compound  system  theory  remark  result
gaseous MoOBr  name: bromooxomolybdenum  r²SCAN-D4//ωB97X-D3(BJ)  the doublet is spin-contaminated, so the true gap may differ much  electronic energy of the S = 1/2 state relative to the S = 3/2 state 0.47 eV
gaseous Ru(NMe2)  name: (dimethylamido)ruthenium  B2GP-PLYP-D3(BJ)//ωB97X-D3(BJ)  the doublet is spin-contaminated, so the true gap may differ much  electronic energy of the S = 1/2 state relative to the S = 3/2 state 0.52 eV
gaseous Mo(EtCp)2⁺  quartet, cation of: bis(ethylcyclopentadienyl)molybdenum  r²SCAN-D4//ωB97X-D3(BJ)  -  electronic energy of the S = 1/2 state relative to the S = 3/2 state 0.27 eV
gaseous Ta(NMe2)⁺  quartet, cation of: (dimethylamido)tantalum  r²SCAN-D4//ωB97X-D3(BJ)  the doublet is spin-contaminated, so the true gap may differ much; a ground state's spin is unsure  electronic energy of the S = 1/2 state relative to the S = 3/2 state 0.23 eV
gaseous Ru(PH3)⁺  quartet, cation of: (phosphine)ruthenium  r²SCAN-D4//ωB97X-D3(BJ)  the doublet is spin-contaminated, so the true gap may differ much  electronic energy of the S = 1/2 state relative to the S = 3/2 state 0.59 eV
gaseous RhClBr2⁻  quartet, anion of: dibromochlororhodium  B2GP-PLYP-D3(BJ)//ωB97X-D3(BJ)  a ground state's spin is unsure  electronic energy of the S = 1/2 state relative to the S = 3/2 state 0.04 eV
gaseous NbMe3⁻  quartet, anion of: trimethylniobium  B2GP-PLYP-D3(BJ)//ωB97X-D3(BJ)  the doublet is spin-contaminated, so the true gap may differ much  electronic energy of the S = 1/2 state relative to the S = 3/2 state 0.35 eV
gaseous TiF(NH3)  name: amminefluorotitanium  r²SCAN-D4//ωB97X-D3(BJ)  a ground state's spin is unsure  electronic energy of the S = 1/2 state relative to the S = 3/2 state 0.23 eV
gaseous Ti(OEt)  name: ethoxotitanium  PBE0-D3(BJ)//ωB97X-D3(BJ)  the doublet is spin-contaminated, so the true gap may differ much; a ground state's spin is unsure  electronic energy of the S = 1/2 state relative to the S = 3/2 state 0.19 eV
gaseous TaCl(OH)  name: chloro(hydroxo)tantalum  ωB97M-V//ωB97X-D3(BJ)  the doublet is spin-contaminated, so the true gap may differ much; a ground state's spin is unsure  electronic energy of the S = 1/2 state relative to the S = 3/2 state -0.12 eV
gaseous NiF(OH)⁺  quartet, cation of: fluoro(hydroxo)nickel  ωB97M-V//ωB97X-D3(BJ)  the doublet is spin-contaminated, so the true gap may differ much  electronic energy of the S = 1/2 state relative to the S = 3/2 state 0.23 eV
gaseous HfCp2⁻  quartet, anion of: bis(cyclopentadienyl)hafnium  B2GP-PLYP-D3(BJ)//ωB97X-D3(BJ)  more diffuse functions might bind the anion more  electronic energy of the S = 1/2 state relative to the S = 3/2 state 0.08 eV
gaseous TiEtCl⁻  quartet, rearranged, anion of: chloro(ethyl)titanium  r²SCAN-D4//ωB97X-D3(BJ)  the doublet is spin-contaminated, so the true gap may differ much; a ground state's spin is unsure  electronic energy of the S = 1/2 state relative to the S = 3/2 state 0.15 eV
gaseous TaMe⁻  quartet, anion of: methyltantalum  B2GP-PLYP-D3(BJ)//ωB97X-D3(BJ)  the doublet is spin-contaminated, so the true gap may differ much  electronic energy of the S = 1/2 state relative to the S = 3/2 state 0.58 eV
gaseous Ti(OiPr)  name: isopropoxotitanium  PBE0-D3(BJ)//ωB97X-D3(BJ)  the doublet is spin-contaminated, so the true gap may differ much; a ground state's spin is unsure  electronic energy of the S = 1/2 state relative to the S = 3/2 state 0.18 eV
gaseous Zr(MeCp)Me⁻  quartet, anion of: methyl(methylcyclopentadienyl)zirconium  r²SCAN-D4//ωB97X-D3(BJ)  a ground state's spin is unsure  electronic energy of the S = 1/2 state relative to the S = 3/2 state 0.08 eV
gaseous PtS2⁺  quartet, rearranged, cation of: platinum disulfide  PBE0-D3(BJ)//ωB97X-D3(BJ)  the doublet is spin-contaminated, so the true gap may differ much; a ground state's spin is unsure  electronic energy of the S = 1/2 state relative to the S = 3/2 state 0.07 eV
gaseous W(NtBu)⁺  quartet, cation of: (tert-butylimido)tungsten  PBE0-D3(BJ)//ωB97X-D3(BJ)  the doublet is spin-contaminated, so the true gap may differ much  electronic energy of the S = 1/2 state relative to the S = 3/2 state 0.62 eV
gaseous FeCpCl(CO)⁺  quartet, cation of: carbonylchloro(cyclopentadienyl)iron  ωB97M-V//ωB97X-D3(BJ)  -  electronic energy of the S = 1/2 state relative to the S = 3/2 state 0.26 eV; quartet-to-sextet electronic energy change 0.59 eV
gaseous Nb(NtBu)  name: (tert-butylimido)niobium  B2GP-PLYP-D3(BJ)//ωB97X-D3(BJ)  the doublet is spin-contaminated, so the true gap may differ much  electronic energy of the S = 1/2 state relative to the S = 3/2 state 0.14 eV
gaseous Fe(CO)⁻  quartet, anion of: carbonyliron  PBE0-D3(BJ)//ωB97X-D3(BJ)  the doublet is spin-contaminated, so the true gap may differ much  electronic energy of the S = 1/2 state relative to the S = 3/2 state 0.46 eV
gaseous W(NO)  name: nitrosyltungsten  B2GP-PLYP-D3(BJ)//ωB97X-D3(BJ)  the doublet is spin-contaminated, so the true gap may differ much; a ground state's spin is unsure  electronic energy of the S = 1/2 state relative to the S = 3/2 state 0.08 eV
gaseous RhF4  name: rhodium tetrafluoride  PBE0-D3(BJ)//ωB97X-D3(BJ)  -  electronic energy of the S = 1/2 state relative to the S = 3/2 state 0.73 eV
gaseous IrMeCl2⁺  quartet, cation of: dichloro(methyl)iridium  B2GP-PLYP-D3(BJ)//ωB97X-D3(BJ)  a ground state's spin is unsure  electronic energy of the S = 1/2 state relative to the S = 3/2 state -0.07 eV